Computed values

BaYB2O6 (R-3, rhombohedral) by r2SCAN → incompressibility 77 GPa
YScIn2N4 (P-42m, tetragonal) by r2SCAN → atomic volume 16 Å^3/atom
SrO3 (Aea2, orthorhombic), external pressure of 5 GPa by HSE06+BSE → binding energy of the lowest zero-momentum exciton 2.274 eV
Ti3C2N (P-3m1, trigonal), lattice fixed to that of Zr3C2N by LDA → density of electronic states g(E) within roughly 0.2 eV on either side of the Fermi level 0.311 states/eV per atom
La2Lu2S4TeSe (C2) by r2SCAN (remark: doubtful: the cell and its end members may not have kept one structure) → energy relative to the composition-weighted average of Lu4S4TeSe and La4S4TeSe in their C2/m forms 30.61 meV atom⁻¹
Ag2PdSn (Amm2, orthorhombic), lattice fixed to that of Ag2InSn by optB88-vdW → density of electronic states g(E) within roughly 0.2 eV on either side of the Fermi level 0.332 states/eV per atom, mean Fermi velocity ⟨vF⟩ 6.296 10⁵ m/s
Cu2Bi2O2SSe (P4mm), +2.4% uniaxial strain along [001] by MACE-MPA-0+D3(BJ) (machine-learned potential) → atomic volume 17 Å^3/atom
ZnCd3STe3 (R3m, rhombohedral) by r2SCAN → theoretical density 5.481 g/cc, nearest-neighbor distance averaged over all atoms 2.660 angstrom, a 4.434 angstrom, cell length c 43.64 angstrom, avg. NN distance at the Zn site (4 neighbors) 2.678 angstrom